## amorphous SiO2 with 4.1 OH per 100 Å² of surface, reaction [C4H12NSi]* + CoCp(CO)2 → [C4H12NSi]Co(C5H5)(CO)* + CO (CoCp(CO)2 = dicarbonyl(cyclopentadienyl)cobalt) at a full inhibitor layer of bis(dimethylamino)dimethylsilane (bound by SiMe2(NMe2)2 + H* → SiC4H12N* + C2H7N; 2.1 per nm²), lateral cell area 1.45 nm², under 10 Pa of gas
transition-state theory on r²SCAN+rVV10 results
remark: not checked against measurements; one patch of a glass that a learned potential made; the slab has a lower form; with estimated vibrations
log10 of the rate constant of desorption of the gaseous product in s⁻¹ (250 °C): 12.9
log10 of the reaction probability per collision (250 °C): -18.5